Relaxed structures from a DFT study of Cd on Ga's site at the Ga core of the 30° Shockley partial in GaSb (F-43m)

They can include metastable forms and reference structures, such as a clean host or a free molecule. Learned potentials proposed many of the starting structures, and made any amorphous part.

The defect in the dipole's cell (CdGa287Sb288, charge -1), relaxed in r2SCAN:
576
Lattice="23.1983 -21.2788 1.0439 21.9976 21.2788 -0.9209 0 0 17.3492" pbc="T T T"
Sb 13.519 10.186 -0.397
Ga 31.075 11.066 -0.311
Sb 18.609 6.635 -0.201
Sb 26.133 6.62 -0.166
Ga 21.119 7.511 -0.165
Ga 28.628 7.5 -0.222
Sb 21.089 10.165 -0.178
Sb 28.594 10.153 -0.226
Ga 16.053 11.04 -0.24
Ga 23.595 11.045 -0.171
Sb 16.082 13.694 -0.212
Ga 26.094 14.587 -0.162
Ga 18.676 3.983 -0.13
Ga 26.207 3.967 -0.109
Sb 23.595 13.702 -0.132
Ga 18.598 14.593 -0.138
Sb 26.122 17.244 -0.083
Ga 23.831 0.429 0.047
Sb 18.691 17.252 -0.035
Ga 21.201 18.15 -0.011
Sb 14.019 -0.479 0.147
Ga 16.462 0.453 0.055
Ga 14.036 -3.141 0.303
Ga 29.047 -3.1 0.263
Sb 34.245 -3.866 0.402
Ga 11.609 -6.825 0.502
Ga 34.219 -6.55 0.516
Sb 11.628 -4.212 0.508
Sb 9.079 -7.581 0.641
Ga 6.609 -3.13 0.774
Ga 36.812 -3.048 0.94
Sb 6.651 -0.451 0.936
Ga 4.214 0.48 1.05
Sb 44.602 -0.459 1.191
Ga 42.123 0.443 1.25
Sb 4.566 3.122 1.306
Sb 36.955 -0.391 1.414
Ga 7.121 3.992 1.374
Sb 7.181 6.654 1.476
Ga 37.317 4.074 1.642
Sb 37.351 6.709 1.67
Ga 9.718 7.507 1.687
Ga 12.261 11.106 1.745
Sb 12.361 3.047 1.828
Sb 34.837 3.218 1.827
Ga 32.361 7.568 1.804
Sb 32.34 10.207 1.831
Ga 14.868 3.979 1.945
Sb 14.814 6.637 1.857
Sb 29.889 6.631 1.937
Sb 17.321 10.161 1.938
Sb 10.369 -0.671 2.004
Ga 29.952 3.974 2.003
Sb 22.378 6.621 2.012
Ga 17.337 7.507 1.957
Ga 24.88 7.501 2.004
Sb 24.846 10.154 1.993
Ga 19.833 11.049 1.992
Ga 27.344 11.035 1.951
Sb 19.848 13.706 2.032
Sb 27.335 13.686 1.985
Sb 32.53 -0.437 2.127
Sb 19.946 3.087 2.062
Sb 27.466 3.085 2.064
Ga 22.448 3.968 2.074
Ga 22.357 14.592 2.051
Sb 22.42 17.25 2.147
Ga 24.92 18.15 2.12
Sb 25.132 -0.456 2.207
Ga 20.098 0.44 2.237
Ga 27.627 0.431 2.163
Sb 17.609 -0.448 2.285
Ga 12.737 0.441 2.261
Sb 20.266 -18.167 2.39
Ga 22.767 -17.267 2.354
Sb 22.834 -14.61 2.432
Ga 25.344 -13.724 2.441
Ga 22.827 -6.641 2.437
Sb 22.762 -3.988 2.368
Ga 17.75 -3.101 2.392
Ga 25.264 -3.108 2.372
Ga 17.848 -13.704 2.5
Sb 17.851 -11.055 2.524
Sb 25.369 -11.066 2.47
Ga 20.349 -10.175 2.474
Ga 27.885 -10.185 2.514
Sb 20.326 -7.522 2.455
Sb 27.878 -7.526 2.486
Ga 15.311 -6.659 2.536
Sb 15.27 -4.005 2.481
Sb 30.356 -3.977 2.464
Ga 32.876 -3.06 2.502
Ga 30.396 -6.636 2.564
Ga 10.339 -3.26 2.614
Sb 32.945 -11.092 2.678
Ga 12.848 -10.218 2.665
Sb 12.832 -7.576 2.696
Sb 35.482 -7.495 2.726
Ga 34.826 0.699 2.66
Ga 7.827 -6.713 2.828
Sb 7.845 -4.07 2.887
Ga 38.021 -6.654 2.979
Ga 8.113 0.456 2.994
Sb 38.073 -3.993 3.089
Ga 40.623 -3.131 3.174
Sb 3.054 -0.459 3.225
Ga 0.579 0.453 3.294
Sb 40.894 -0.473 3.409
Ga 38.423 0.387 3.519
Sb 8.433 3.071 3.528
Sb 38.54 3.084 3.744
Ga 10.999 3.889 3.92
Sb 10.997 6.579 3.889
Ga 36.108 7.566 3.857
Sb 13.52 10.182 3.944
Ga 33.63 4.166 3.987
Sb 33.589 6.776 3.983
Ga 13.518 7.505 4
Ga 31.093 11.056 4.025
Sb 18.607 6.617 4.138
Ga 28.638 7.514 4.112
Sb 28.599 10.165 4.11
Ga 16.047 11.057 4.088
Sb 16.065 13.722 4.12
Sb 16.153 3.09 4.157
Sb 31.212 3.086 4.156
Ga 18.671 3.965 4.212
Ga 26.208 3.967 4.227
Sb 26.143 6.622 4.17
Ga 21.116 7.503 4.174
Sb 21.094 10.159 4.159
Ga 23.6 11.044 4.167
Sb 23.612 13.702 4.204
Ga 18.589 14.595 4.202
Ga 26.114 14.592 4.173
Ga 31.284 0.402 4.306
Sb 23.715 3.085 4.253
Sb 18.647 17.253 4.304
Sb 26.172 17.252 4.252
Ga 21.165 18.148 4.324
Sb 21.393 -0.451 4.392
Sb 28.81 -0.458 4.387
Ga 16.293 0.447 4.425
Ga 23.88 0.435 4.368
Sb 24 -18.161 4.516
Ga 26.52 -17.261 4.528
Ga 21.5 -3.103 4.524
Sb 13.792 -0.474 4.543
Ga 19.022 -17.274 4.577
Sb 19.082 -14.615 4.649
Sb 26.595 -14.604 4.614
Ga 21.581 -13.725 4.609
Sb 21.597 -11.067 4.639
Ga 24.104 -10.184 4.635
Sb 24.087 -7.528 4.614
Ga 26.598 -6.651 4.639
Ga 19.072 -6.644 4.625
Sb 19.011 -3.991 4.558
Sb 26.542 -3.996 4.558
Ga 14.008 -3.123 4.645
Ga 29.054 -3.104 4.597
Ga 29.119 -13.722 4.678
Sb 29.158 -11.058 4.698
Ga 16.602 -10.18 4.704
Sb 16.579 -7.531 4.691
Sb 14.115 -11.08 4.801
Ga 31.685 -10.174 4.819
Sb 31.701 -7.497 4.76
Ga 11.545 -6.648 4.849
Sb 34.249 -3.877 4.754
Ga 34.226 -6.562 4.858
Sb 11.522 -3.978 4.862
Sb 9.072 -7.574 4.98
Ga 6.678 -3.142 5.105
Ga 36.824 -3.086 5.246
Sb 6.92 -0.475 5.212
Ga 34.903 0.694 5.175
Ga 4.42 0.453 5.341
Sb 44.511 -0.46 5.561
Ga 42.029 0.442 5.647
Sb 4.596 3.111 5.633
Sb 37.185 -0.468 5.707
Ga 7.137 3.983 5.693
Sb 7.192 6.647 5.801
Ga 37.346 4.056 5.929
Sb 37.362 6.696 5.998
Ga 9.724 7.504 6.018
Sb 34.875 3.195 6.078
Ga 12.26 11.104 6.084
Sb 12.322 3.028 6.185
Sb 14.801 6.619 6.201
Ga 32.354 7.572 6.186
Sb 32.338 10.21 6.188
Ga 14.848 3.954 6.29
Ga 29.943 3.978 6.304
Sb 22.38 6.621 6.35
Sb 29.882 6.635 6.276
Ga 17.327 7.495 6.286
Ga 24.882 7.5 6.338
Sb 17.318 10.151 6.258
Sb 24.844 10.152 6.332
Ga 19.832 11.042 6.323
Ga 27.342 11.03 6.292
Sb 27.328 13.681 6.332
Sb 32.747 -0.383 6.411
Sb 19.951 3.088 6.401
Sb 27.458 3.084 6.403
Ga 22.451 3.969 6.412
Sb 19.852 13.699 6.36
Ga 22.361 14.59 6.378
Ga 24.929 18.155 6.435
Ga 20.125 0.44 6.535
Ga 27.577 0.43 6.546
Sb 22.428 17.248 6.459
Sb 17.644 -0.453 6.556
Sb 25.096 -0.46 6.571
Sb 20.246 -18.169 6.733
Ga 22.753 -17.268 6.696
Sb 22.756 -3.991 6.704
Ga 17.753 -3.105 6.717
Ga 25.255 -3.112 6.701
Sb 22.825 -14.611 6.772
Ga 17.853 -13.707 6.832
Ga 25.335 -13.718 6.781
Sb 25.368 -11.061 6.808
Ga 20.348 -10.177 6.813
Sb 20.321 -7.524 6.797
Sb 27.886 -7.517 6.822
Ga 22.822 -6.645 6.776
Sb 15.273 -4.009 6.801
Sb 30.375 -3.957 6.798
Ga 32.899 -3.023 6.846
Ga 12.568 0.424 6.762
Sb 17.851 -11.057 6.863
Ga 27.886 -10.178 6.855
Ga 15.318 -6.663 6.862
Ga 30.407 -6.622 6.9
Sb 32.945 -11.096 7.016
Ga 12.845 -10.218 6.966
Sb 12.835 -7.579 6.96
Sb 35.475 -7.497 7.074
Ga 10.308 -3.256 7.143
Ga 7.82 -6.723 7.173
Ga 38.009 -6.653 7.33
Sb 7.821 -4.084 7.264
Sb 38.046 -3.989 7.425
Ga 40.591 -3.122 7.525
Sb 3.109 -0.453 7.483
Ga 7.938 0.481 7.501
Ga 0.63 0.452 7.571
Sb 10.291 -0.664 7.754
Sb 40.762 -0.455 7.809
Sb 8.393 3.092 7.886
Ga 38.269 0.471 7.974
Sb 38.508 3.136 8.097
Sb 10.985 6.583 8.231
Ga 36.107 7.569 8.184
Ga 10.977 3.899 8.27
Ga 33.646 4.001 8.304
Sb 33.625 6.662 8.307
Ga 13.51 7.505 8.338
Sb 13.518 10.18 8.281
Sb 28.593 10.153 8.449
Ga 16.053 11.033 8.411
Ga 31.074 11.068 8.362
Sb 16.083 13.685 8.436
Sb 16.171 3.089 8.494
Sb 31.178 3.113 8.483
Ga 18.676 3.983 8.547
Sb 18.608 6.635 8.476
Sb 26.132 6.619 8.51
Ga 21.119 7.511 8.511
Ga 28.627 7.5 8.453
Sb 21.088 10.165 8.499
Ga 23.595 11.045 8.505
Sb 23.594 13.701 8.545
Ga 18.597 14.592 8.527
Ga 26.093 14.587 8.513
Ga 31.412 0.468 8.562
Sb 23.711 3.081 8.594
Ga 26.206 3.966 8.567
Sb 18.681 17.25 8.615
Sb 26.122 17.243 8.594
Ga 21.194 18.147 8.642
Sb 21.34 -0.453 8.744
Sb 28.912 -0.45 8.683
Ga 23.831 0.428 8.722
Ga 16.463 0.453 8.731
Sb 24.01 -18.164 8.843
Sb 14.019 -0.479 8.823
Ga 19.014 -17.274 8.925
Ga 26.529 -17.265 8.852
Sb 26.599 -14.608 8.941
Ga 21.575 -13.727 8.95
Sb 24.089 -7.528 8.949
Sb 18.999 -3.988 8.898
Sb 26.532 -3.991 8.884
Ga 21.493 -3.105 8.862
Ga 29.037 -3.103 8.915
Sb 19.075 -14.615 8.99
Ga 29.125 -13.735 9.008
Sb 21.597 -11.069 8.976
Sb 29.157 -11.068 9.033
Ga 16.591 -10.184 9.04
Ga 24.103 -10.185 8.973
Sb 16.564 -7.532 9.031
Ga 19.058 -6.642 8.964
Ga 26.598 -6.648 8.972
Ga 14.036 -3.141 8.979
Sb 14.092 -11.061 9.134
Sb 31.693 -7.502 9.1
Sb 34.226 -3.873 9.104
Ga 31.681 -10.179 9.156
Ga 11.608 -6.824 9.178
Ga 34.215 -6.559 9.205
Sb 11.628 -4.211 9.186
Sb 9.078 -7.58 9.317
Ga 6.609 -3.13 9.451
Ga 36.798 -3.06 9.598
Sb 6.65 -0.452 9.611
Ga 4.212 0.478 9.725
Sb 44.593 -0.463 9.861
Ga 42.112 0.436 9.941
Sb 4.565 3.12 9.982
Ga 7.12 3.989 10.049
Sb 36.952 -0.411 10.123
Sb 7.178 6.65 10.151
Ga 37.314 4.062 10.302
Sb 37.35 6.7 10.335
Ga 9.715 7.503 10.361
Ga 12.256 11.108 10.42
Sb 12.361 3.048 10.504
Sb 34.834 3.205 10.505
Sb 14.813 6.639 10.534
Ga 32.36 7.569 10.47
Sb 32.34 10.207 10.501
Ga 14.868 3.981 10.62
Sb 29.889 6.632 10.611
Ga 17.333 7.519 10.629
Sb 17.312 10.176 10.608
Ga 27.342 11.035 10.627
Sb 10.368 -0.671 10.681
Sb 19.945 3.09 10.739
Sb 27.466 3.083 10.738
Ga 22.448 3.969 10.75
Ga 29.952 3.975 10.678
Sb 22.377 6.623 10.689
Ga 24.879 7.502 10.68
Sb 24.844 10.156 10.67
Ga 19.827 11.056 10.664
Sb 19.838 13.713 10.707
Sb 27.332 13.687 10.661
Ga 22.348 14.596 10.723
Sb 32.524 -0.45 10.808
Ga 27.627 0.428 10.839
Sb 22.401 17.253 10.815
Ga 24.906 18.149 10.791
Sb 25.133 -0.457 10.881
Ga 12.736 0.442 10.936
Ga 20.099 0.442 10.913
Ga 22.761 -17.272 11.027
Sb 22.764 -3.989 11.039
Ga 25.266 -3.11 11.04
Sb 17.61 -0.448 10.96
Sb 20.261 -18.173 11.065
Sb 22.829 -14.615 11.106
Ga 25.338 -13.731 11.115
Sb 25.361 -11.073 11.144
Ga 20.348 -10.177 11.147
Sb 20.325 -7.524 11.128
Ga 22.827 -6.643 11.11
Sb 30.301 -3.992 11.118
Ga 17.752 -3.101 11.067
Ga 17.845 -13.708 11.173
Sb 17.85 -11.058 11.196
Ga 27.875 -10.194 11.188
Sb 27.864 -7.536 11.158
Ga 15.312 -6.659 11.211
Ga 30.378 -6.65 11.237
Sb 15.272 -4.005 11.156
Ga 32.799 -3.084 11.179
Ga 12.848 -10.218 11.338
Ga 10.337 -3.26 11.291
Sb 32.941 -11.098 11.355
Sb 12.834 -7.576 11.37
Sb 35.482 -7.497 11.408
Ga 34.819 0.688 11.362
Ga 7.825 -6.713 11.504
Ga 38.033 -6.662 11.619
Sb 7.843 -4.07 11.564
Sb 38.092 -4.036 11.685
Ga 8.111 0.455 11.67
Ga 40.603 -3.148 11.821
Sb 3.048 -0.46 11.898
Ga 0.571 0.448 11.967
Sb 40.877 -0.484 12.089
Ga 38.42 0.417 12.231
Sb 8.432 3.071 12.203
Sb 38.547 3.109 12.409
Ga 36.111 7.564 12.526
Ga 10.999 3.89 12.595
Sb 10.996 6.58 12.564
Sb 13.519 10.188 12.619
Ga 33.625 4.18 12.653
Sb 33.588 6.786 12.65
Ga 13.516 7.511 12.675
Ga 31.094 11.055 12.697
Sb 16.153 3.093 12.833
Sb 31.212 3.088 12.83
Sb 18.602 6.628 12.814
Sb 26.144 6.621 12.844
Ga 21.113 7.509 12.849
Ga 28.638 7.514 12.786
Sb 21.087 10.165 12.834
Sb 28.599 10.166 12.784
Ga 23.594 11.049 12.841
Ga 16.042 11.076 12.764
Sb 16.051 13.739 12.797
Ga 26.107 14.593 12.848
Sb 23.717 3.084 12.928
Ga 18.669 3.974 12.887
Ga 26.21 3.966 12.902
Sb 23.603 13.707 12.878
Ga 18.575 14.606 12.878
Sb 26.159 17.253 12.926
Ga 23.882 0.433 13.043
Ga 31.287 0.404 12.985
Sb 18.624 17.264 12.978
Ga 21.144 18.147 12.997
Sb 21.395 -0.451 13.067
Sb 28.812 -0.459 13.062
Ga 16.294 0.448 13.099
Sb 23.993 -18.166 13.19
Ga 26.513 -17.268 13.202
Sb 19.016 -3.99 13.233
Sb 26.533 -3.997 13.233
Ga 21.507 -3.103 13.199
Sb 13.793 -0.473 13.218
Ga 19.025 -17.26 13.251
Sb 19.086 -14.604 13.323
Sb 26.588 -14.612 13.288
Ga 21.584 -13.72 13.284
Sb 21.598 -11.064 13.314
Ga 24.103 -10.183 13.31
Sb 24.085 -7.528 13.289
Ga 26.595 -6.652 13.314
Ga 19.074 -6.643 13.299
Ga 14.009 -3.122 13.319
Ga 29.04 -3.106 13.272
Ga 29.11 -13.734 13.352
Sb 29.142 -11.074 13.372
Ga 16.604 -10.178 13.376
Sb 16.581 -7.53 13.364
Sb 31.672 -7.531 13.431
Sb 34.117 -3.915 13.378
Sb 14.118 -11.082 13.472
Ga 31.665 -10.196 13.494
Ga 11.546 -6.649 13.524
Ga 34.173 -6.568 13.518
Sb 11.523 -3.978 13.537
Sb 9.072 -7.575 13.654
Ga 6.668 -3.142 13.78
Cd 36.744 -3.084 13.917
Sb 6.916 -0.476 13.887
Ga 34.928 0.731 13.878
Ga 4.415 0.452 14.014
Sb 44.506 -0.462 14.236
Ga 42.023 0.437 14.322
Sb 4.593 3.11 14.308
Sb 37.203 -0.377 14.429
Ga 7.135 3.983 14.367
Sb 7.191 6.647 14.475
Ga 37.347 4.064 14.602
Sb 37.363 6.703 14.671
Ga 9.724 7.506 14.693
Sb 34.863 3.231 14.753
Ga 12.258 11.123 14.755
Sb 12.322 3.03 14.86
Sb 14.8 6.623 14.875
Ga 32.356 7.575 14.858
Sb 17.309 10.168 14.94
Sb 32.339 10.212 14.862
Ga 14.848 3.958 14.965
Ga 29.945 3.979 14.978
Sb 22.38 6.623 15.022
Sb 29.883 6.636 14.95
Ga 17.324 7.509 14.965
Ga 24.882 7.501 15.011
Sb 24.843 10.154 15.004
Ga 19.826 11.049 15
Ga 27.341 11.031 14.966
Sb 19.843 13.707 15.035
Sb 27.327 13.681 15.005
Sb 32.76 -0.384 15.08
Sb 19.951 3.09 15.073
Sb 27.461 3.083 15.078
Ga 22.452 3.97 15.086
Ga 22.353 14.595 15.056
Sb 22.412 17.253 15.138
Ga 24.917 18.155 15.112
Sb 17.645 -0.453 15.23
Sb 25.098 -0.459 15.248
Ga 20.126 0.442 15.209
Ga 27.579 0.428 15.221
Sb 20.242 -18.169 15.406
Ga 22.748 -17.269 15.371
Sb 22.824 -14.61 15.447
Sb 22.761 -3.99 15.383
Ga 17.755 -3.105 15.391
Ga 25.262 -3.111 15.384
Ga 12.567 0.426 15.436
Ga 17.854 -13.699 15.506
Ga 25.333 -13.72 15.455
Sb 17.853 -11.05 15.538
Sb 25.365 -11.062 15.483
Ga 20.351 -10.173 15.488
Ga 27.882 -10.181 15.53
Sb 20.324 -7.521 15.473
Sb 27.881 -7.52 15.499
Ga 15.319 -6.662 15.536
Ga 22.825 -6.643 15.453
Sb 15.275 -4.009 15.475
Sb 30.345 -3.959 15.483
Ga 32.86 -3.034 15.491
Ga 12.849 -10.221 15.639
Sb 12.838 -7.581 15.634
Ga 30.4 -6.625 15.572
Sb 32.946 -11.094 15.688
Sb 35.478 -7.477 15.732
Ga 7.819 -6.724 15.847
Ga 10.306 -3.256 15.815
Sb 7.819 -4.084 15.936
Ga 38.021 -6.633 16.033
Sb 38.094 -3.994 16.173
Ga 40.597 -3.126 16.235
Sb 3.107 -0.453 16.158
Ga 0.629 0.453 16.243
Ga 7.937 0.481 16.175
Sb 10.29 -0.664 16.427
Sb 40.759 -0.449 16.49
Ga 38.289 0.548 16.636
Sb 8.393 3.093 16.56
Sb 38.522 3.19 16.786
Ga 10.977 3.9 16.945
Sb 10.986 6.585 16.906
Ga 36.11 7.57 16.86
Ga 33.641 4.019 16.979
Sb 33.624 6.675 16.986
Ga 13.51 7.51 17.012
Ga 31.416 0.467 17.219
Sb 16.171 3.09 17.167
Sb 31.179 3.114 17.157
Sb 23.712 3.081 17.268
Sb 21.341 -0.453 17.417
Sb 28.916 -0.449 17.361
Sb 24.009 -18.162 17.517
Ga 26.528 -17.264 17.527
Ga 21.494 -3.104 17.538
Ga 19.03 -17.251 17.6
Sb 26.6 -14.607 17.616
Ga 21.583 -13.716 17.625
Ga 24.108 -10.179 17.65
Sb 24.093 -7.523 17.627
Ga 19.059 -6.641 17.639
Sb 19 -3.987 17.573
Sb 26.539 -3.987 17.575
Sb 19.084 -14.596 17.664
Ga 29.126 -13.732 17.682
Sb 21.603 -11.061 17.652
Sb 29.159 -11.065 17.707
Ga 16.592 -10.182 17.716
Sb 16.564 -7.53 17.706
Ga 26.603 -6.644 17.651
Sb 14.094 -11.06 17.811
Ga 31.683 -10.173 17.827
Sb 31.697 -7.496 17.771
